Calculated properties

DFT-HSE06 predicts that InAl3Sb4 [R3m] has a theoretical band gap of 1.42 eV. DFT-r2SCAN predicts that B4P3Sb [No. 156] (-0.5% uniaxial strain along [1-100]) has a mean transverse strain of 0.040 %. DFT-HSE06 predicts that In3Sc3BN7 [No. 160] (remark: doubtful: the step to a band edge, which was taken from another method's bands, may not hold here) has a theoretical band gap of 1.46 eV. DFT-r2SCAN gives BiSb3Nb4O16 [No. 1] a volume of 14.0 Å³ per atom.